Simulation summary

In4GaAs4Sb in I-4m2, #119, (001) in-plane biaxial strain of +0.75% by PET-OMAD-S (machine-learned potential) -> wavenumber of the lowest-lying optical phonon at the Brillouin zone centre (negative if imaginary) 36.84 cm^-1
Mg2SeTe in I-42d, +0.75% biaxial strain in the (100) plane by DFT (PBEsol) -> wavenumber of the lowest-lying optical phonon at the Brillouin zone centre (negative if imaginary) 58.67 cm^-1, directionally averaged lattice thermal conductivity κ_L at room temperature 7.315 W m⁻¹ K⁻¹, lattice thermal conductivity perpendicular to the c axis at room temperature 7.371 W m⁻¹ K⁻¹, κ_L along the c axis at room temperature 7.203 W m⁻¹ K⁻¹, Tr(κ_L)/3 at room temperature with zero isotopic mass variance 7.557 W m⁻¹ K⁻¹
Te2O3F2 in P-1 by r2SCAN+D3(BJ) -> wavenumber of the lowest-lying optical phonon at the Brillouin zone centre (negative if imaginary) 77.02 cm^-1
Ag2ZnSiS2Te2 in C2, #5 by PET-OMat-S (machine-learned potential) -> wavenumber of the lowest-lying optical phonon at the Brillouin zone centre (negative if imaginary) 38.46 cm^-1
In4PSb3 in R3m, #160, (0001) in-plane biaxial strain of -3% by DFT (PBEsol) -> wavenumber of the lowest-lying optical phonon at the Brillouin zone centre (negative if imaginary) 26.57 cm^-1
Ga2AlNAs2 in I-4m2, #119, at 2.5 GPa by PET-OMat-S (machine-learned potential) -> wavenumber of the lowest-lying optical phonon at the Brillouin zone centre (negative if imaginary) 73.04 cm^-1
Cd3ZnSe3Te in P3m1, #156 by r2SCAN meta-GGA -> wavenumber of the lowest-lying optical phonon at the Brillouin zone centre (negative if imaginary) 27.72 cm^-1, directionally averaged lattice thermal conductivity κ_L at room temperature 6.336 W m⁻¹ K⁻¹, lattice thermal conductivity perpendicular to the c axis at room temperature 6.621 W m⁻¹ K⁻¹, Tr(κ_L)/3 at room temperature with zero isotopic mass variance 6.463 W m⁻¹ K⁻¹
Pt4Si3Ge in Pm, #6, uniaxial strain ε = -3% along [001] by PET-MAD-S 1.6 (machine-learned potential) -> wavenumber of the lowest-lying optical phonon at the Brillouin zone centre (negative if imaginary) -35.05 cm^-1